Task: estimate the PBEsol result for the neutral Va_Zn defect (site 3 of 3) in SeTe₅Zn₆ (P31m, No. 157) (36-atom supercell, elemental reference states) (remark: doubtful).
Answer: formation energy 2.1 eV

Task: estimate the MACE-MPA-0 (machine-learned potential) result for the neutral Va_Se defect in MoSeTe₃W (P3m1, No. 156) (24-atom supercell, elemental reference states) (remark: doubtful: it includes the strain energy of another functional's geometry).
Answer: formation energy 2.8 eV

Task: estimate the vdW-DF-C09 result for the neutral Va_Sr defect in AsCaISr (Pmm2, No. 25) (32-atom supercell, elemental reference states) (remark: doubtful: it includes the strain energy of another functional's geometry).
Answer: formation energy 3.2 eV

Q: What does PBE+D3(BJ) give for a neutral Sb vacancy (site 4 of 6) in GaAl5Sb6 (Pm) (24-atom cell, from the pure elements) (remark: doubtful: it includes the strain energy of another functional's geometry)?
A: The formation energy is 3.3 eV.

Q: What does LDA give for the neutral Fᵢ defect in Li₁₆N₈Nb₂O (R3̄, No. 148) (27-atom supercell, elemental reference states) (remark: doubtful: it includes the strain energy of another functional's geometry)?
A: The formation energy is -3.0 eV.

Q: What does PBE give for the neutral Pᵢ defect in AsNb₅P₅Ta (Cm, No. 8) (36-atom supercell, elemental reference states) (remark: doubtful: it includes the strain energy of another functional's geometry)?
A: The formation energy is 3.2 eV.

Q: What does PET-MAD-S 1.6 (machine-learned potential) give for the neutral Va_Cu defect (site 1 of 2) in kesterite-type CZTS (32-atom supercell, elemental reference states)?
A: The formation energy is 0.7 eV.

Task: estimate the r2SCAN+rVV10 result for the neutral Va_Ni defect (site 1 of 2) in CoNi₄Si₁₀ (Immm, No. 71) (30-atom supercell, elemental reference states) (remark: doubtful: it includes the strain energy of another functional's geometry).
Answer: formation energy 2.8 eV

Q: What does PBEsol give for a neutral Ti-on-Si antisite (site 2 of 3) in Ti4Si3Ge (P2/m) (32-atom cell, from the pure elements)?
A: The formation energy is 0.8 eV.

Task: estimate the PET-OMat-S (machine-learned potential) result for a neutral Zr interstitial in HfZr3O8 (I-42m) (24-atom cell, from the pure elements).
Answer: formation energy 3.2 eV

Q: What does revPBE give for the neutral Hᵢ defect in wurtzite aluminum nitride (P6₃mc, No. 186) (36-atom cell, Al-rich growth conditions) (remark: doubtful: it includes the strain energy of another functional's geometry)?
A: The formation energy is 3.0 eV.

Q: What does r2SCAN+rVV10 give for the neutral Siᵢ defect in GeSi₃Sn₂ (Imm2, No. 44) (30-atom supercell, elemental reference states) (remark: doubtful: it includes the strain energy of another functional's geometry)?
A: The formation energy is 2.4 eV.

Task: estimate the PBE result for the neutral N_Ge defect in Ge₃N₈Si₃ (P6̄, No. 174) (28-atom supercell, elemental reference states) (remark: doubtful: it includes the strain energy of another functional's geometry).
Answer: formation energy 6.9 eV

Task: estimate the LDA result for the neutral Xeᵢ defect in Al₂GaScSe₆ (R3, No. 146) (40-atom supercell, elemental reference states) (remark: doubtful: it includes the strain energy of another functional's geometry).
Answer: formation energy 3.9 eV

Q: What does PBEsol give for the neutral Va_Cs defect in Cs₂I₃Rb (I4/mmm, No. 139) (30-atom supercell, elemental reference states)?
A: The formation energy is 4.4 eV.

Q: What does PBE give for the neutral Va_Ge defect in GeSi (Imm2, No. 44) (Si-rich limit, 32-atom supercell, -1% (001) biaxial strain ({100} of the parent tetragonal lattice)) (remark: doubtful: it includes the strain energy of another functional's geometry)?
A: The formation energy is 2.9 eV.

Task: estimate the r2SCAN+SOC result for a neutral C interstitial in Sn4C3Ge (R3m) (32-atom cell, from the pure elements) (remark: doubtful: it includes the strain energy of another functional's geometry).
Answer: formation energy 2.4 eV

Q: What does MACE-MPA-0+D3(BJ) (machine-learned potential) give for a neutral Li interstitial in Sc3In2N5 (C2/m) (30-atom cell, from the pure elements)?
A: The formation energy is 1.9 eV.

Task: estimate the r2SCAN+rVV10 result for a neutral Cl interstitial in β-TiCl3 (P63/mcm) (24-atom cell, Ti-rich) (remark: doubtful: it includes the strain energy of another functional's geometry).
Answer: formation energy 2.9 eV

Task: estimate the r²SCAN result for the neutral Va_Hf defect (site 3 of 3) in C₂Hf₃N₂Zr (Pmm2, No. 25) (32-atom supercell, elemental reference states).
Answer: formation energy 4.6 eV

Task: estimate the PBE+D3(BJ) result for a neutral Sn-on-Ti antisite in TiSn2Se6 (P-3m1) (36-atom cell, from the pure elements).
Answer: formation energy 2.2 eV

Task: estimate the PBEsol result for a neutral S vacancy (4-fold site) in a sheet of TiS3 (32-atom cell, S-rich) (remark: doubtful).
Answer: formation energy 2.6 eV

Task: estimate the PBE result for the neutral Va_Ti defect in NiSi₂Ti (P4/mmm, No. 123) (32-atom supercell, elemental reference states) (remark: doubtful: it includes the strain energy of another functional's geometry).
Answer: formation energy 1.3 eV

Task: estimate the PBE+D3(BJ) result for a neutral P vacancy in Pd3P2S8 (P-3m1) (26-atom cell, from the pure elements).
Answer: formation energy 2.7 eV